HISS run on Ga vacancy near the Al2O3/In0.5Ga0.5As(110) interface, 5.0 Å deep in In0.5Ga0.5As, measured from interface 1 (upper (110) face of In0.5Ga0.5As against Al2O3), 4 As neighbours (remark: one site in one model; a metastable level in HSE06; not converged with the cell's size; the same calculation in HSE06 missed its lab check) finished: (-1/-2) charge transition level above the VBM of In0.5Ga0.5As = 0.21 eV